Simulation summary

| formula | space group | system | theory | computed E_g [eV] |
|---|---|---|---|---|
| C6H14P4O4Te2 | P-1 | -2.4% biaxial strain in the (001) plane | rVV10 | 0.49 |
| Ga4BP5 | R3m | at 6 GPa | PBEsol | 0.74 |